Calculations on a (001)-oriented Pd8InSn2 surface [Immm] (18.2 Å film) with r2SCAN+D3(BJ)-ATM yield a work function of 4.73 eV. Calculations on a (11-20)-oriented Ni2CuAl2 surface [R3m] (8.0 Å film) with PBEsol yield an average DOS within approximately ±0.2 eV of the Fermi level of 0.576 states/eV per atom. Calculations on a (100)-oriented BaAl2S4 surface [I422] (11.5 Å film) with LDA (remark: doubtful: it includes the strain energy of another functional's geometry) yield a surface energy γ of 0.34 J/m^2. With SG4, we obtain for a rhenium atom occupying an indium lattice site in rock-salt InSe (1 in 16) an average DOS within approximately ±0.4 eV of the Fermi level of 0.375 states/eV per atom. With r2SCAN+D3(BJ), we obtain for a sheet of Ta2ReS5Se [Cm] (2 layers) a calculated E_g of 0.00 eV. Calculations on a (100)-oriented MnFe2Ni3 surface [C2/m] (3.7 Å film) with PBEsol yield a work function of 4.40 eV. With r2SCAN, we obtain for a silicon atom occupying an aluminum lattice site (next to 9 Al and 3 Ga) in Ag3Ga2Al6 [R-3m] (1 in 24) an average DOS within approximately ±0.4 eV of the Fermi level of 0.323 states/eV per atom. With mBEEF, we obtain for a (110)-oriented TaPd2Zn surface [P4/mmm] (6.0 Å film) (remark: doubtful: it includes the strain energy of another functional's geometry) a surface energy γ of 1.86 J/m^2.